Simulation summary

[PET-MAD-S 1.6+D3(BJ) (machine-learned potential)] AlGa4P4As (I-4), neutral F_i defect, 30-site supercell, all Δμ = 0 relative to the elemental phases: energy of formation = -1.73 eV
[OFR2] Sr3Pd2As3 (P21/m), neutral Pd vacancy, 32-atom cell, from the pure elements (remark: doubtful: it includes the strain energy of another functional's geometry): energy of formation = 0.89 eV
[GGA-PBEsol] Sc3GaO (P63/mmc), neutral O vacancy, 30-atom cell, from the pure elements: energy of formation = 6.26 eV
[PET-MAD-S 1.6 (machine-learned potential)] PtSnSe4 (P-3m1), neutral Pt_Se defect (next to 3 Sn), 24-site supercell, all Δμ = 0 relative to the elemental phases (remark: doubtful: it includes the strain energy of another functional's geometry): energy of formation = 1.49 eV
[r2SCAN+rVV10] Fe2CaSiP (I4mm), neutral Si_Fe defect, 25-site supercell, all Δμ = 0 relative to the elemental phases: energy of formation = 1.14 eV
[HSE] PtSnS2Se2, neutral S_Se defect (next to 1 Pt and 2 Sn) in a sheet, 36-site supercell, all Δμ = 0 relative to the elemental phases: energy of formation = -0.12 eV
[optPBE-vdW] Sr2HfSnO6 (P21/c), neutral Sr vacancy, 40-atom cell, from the pure elements (remark: doubtful: it includes the strain energy of another functional's geometry): energy of formation = 9.25 eV
[r²SCAN] Ir4Y2GeSi3 (P-4m2), neutral V_Ir defect (site 1 of 3), 30-site supercell, all Δμ = 0 relative to the elemental phases: energy of formation = 2.54 eV
[r²SCAN] TiHf3C2N2 (C2/m), neutral N_i defect, 48-site supercell, all Δμ = 0 relative to the elemental phases: energy of formation = 3.39 eV
[PET-MAD-S 1.6 (machine-learned potential)] Al7AgPt5Ru2 (Cm), neutral V_Ru defect (site 1 of 2), 45-site supercell, all Δμ = 0 relative to the elemental phases: energy of formation = 1.47 eV
[HSE] CsNaPbF6 (P312), neutral H interstitial, 27-atom cell, from the pure elements: energy of formation = -0.21 eV
[PET-OMat-S (machine-learned potential)] MoVPt2Se8 (P2), neutral Se vacancy (site 2 of 4), 24-atom cell, from the pure elements (remark: doubtful: it includes the strain energy of another functional's geometry): energy of formation = 0.81 eV
[HSE] VNb2Hf2C5 (R-3m), neutral Vac_Hf defect, 40-site supercell, all Δμ = 0 relative to the elemental phases (remark: doubtful: it includes the strain energy of another functional's geometry): energy of formation = 8.27 eV
[r²SCAN] La3SbO7 (Cmcm), neutral V_La defect (7-fold site), 44-site supercell, all Δμ = 0 relative to the elemental phases: energy of formation = 14.65 eV
[GGA-PBEsol] Pd6Y2B (Fm-3m), neutral V_B defect, 36-site supercell, all Δμ = 0 relative to the elemental phases: energy of formation = -0.49 eV
[r²SCAN] AlCoSi (P21/m), neutral Co_Si defect, 36-site supercell, all Δμ = 0 relative to the elemental phases: energy of formation = 1.27 eV
[HSE] Y2RuNiGa4 (Amm2), neutral Ru-on-Ni antisite, 32-atom cell, from the pure elements (remark: doubtful: it includes the strain energy of another functional's geometry): energy of formation = 0.44 eV
[GGA-PBEsol] In4Al4P5Sb3 (Pm), neutral Sb-on-P antisite (site 5 of 5), 64-atom cell, from the pure elements: energy of formation = 0.73 eV
[HSE] BeSnPAs (Cc), neutral P vacancy, 32-atom cell, from the pure elements (remark: doubtful: it includes the strain energy of another functional's geometry): energy of formation = 2.36 eV
[SevenNet-0 (machine-learned potential)] PdPtHfMg (F-43m), neutral Pt_Hf defect, 32-site supercell, all Δμ = 0 relative to the elemental phases: energy of formation = 0.81 eV
[HSE] ZnAg2AsS4 (I-4), neutral Ag_As defect, 32-site supercell, all Δμ = 0 relative to the elemental phases (remark: doubtful: it includes the strain energy of another functional's geometry): energy of formation = -0.48 eV
[GGA-PBEsol] In7AuSr2 (P4mm), neutral In_Sr defect (next to 4 Au and 12 In), 30-site supercell, all Δμ = 0 relative to the elemental phases: energy of formation = 2.30 eV
[rVV10] La2Ni9Si (Cmmm), neutral La vacancy, 36-atom cell, from the pure elements (remark: doubtful: it includes the strain energy of another functional's geometry): energy of formation = 3.88 eV
[vdW-DF-cx] AlCoHf (P31m), neutral Hf_Al defect, 27-site supercell, all Δμ = 0 relative to the elemental phases (remark: doubtful: it includes the strain energy of another functional's geometry): energy of formation = 0.97 eV
[r2SCAN+D3(BJ)-ATM] SnPt5Sb (P4/mmm), neutral V_Pt defect (12-fold site), 28-site supercell, all Δμ = 0 relative to the elemental phases: energy of formation = 0.06 eV
[SevenNet-l3i5 (machine-learned potential)] PdKRb2F6 (I4/m), neutral F_i defect, 30-site supercell, all Δμ = 0 relative to the elemental phases: energy of formation = -1.09 eV
[r2SCAN+D3(BJ)+SOC] HfRh6Ge3P (P-6m2), neutral Rh vacancy (11-fold site), 33-atom cell, from the pure elements (remark: doubtful: it includes the strain energy of another functional's geometry): energy of formation = 1.63 eV
[TPSS] SnHf2Pb3O9 (P3m1), neutral V_Hf defect (site 1 of 2), 30-site supercell, all Δμ = 0 relative to the elemental phases (remark: doubtful: it includes the strain energy of another functional's geometry): energy of formation = 15.74 eV
[r2SCAN+rVV10] Al2CuIr2CrZr2 (P-4m2), neutral Cr_Cu defect, 32-site supercell, all Δμ = 0 relative to the elemental phases (remark: doubtful: it includes the strain energy of another functional's geometry): energy of formation = 0.26 eV
[GGA-PBEsol] Ta2WVS8 (Pmm2), neutral Ta vacancy (site 2 of 2), 24-atom cell, from the pure elements (remark: doubtful: it includes the strain energy of another functional's geometry): energy of formation = 5.49 eV
[HSE] GaNbF6 (P312), neutral V_F defect, 24-site supercell, all Δμ = 0 relative to the elemental phases (remark: doubtful: it includes the strain energy of another functional's geometry): energy of formation = 4.55 eV
[SevenNet-l3i5 (machine-learned potential)] K2PtCl6-type ZrRb2Cl6, neutral V_Rb defect, 36-site supercell, all Δμ = 0 relative to the elemental phases: energy of formation = 3.48 eV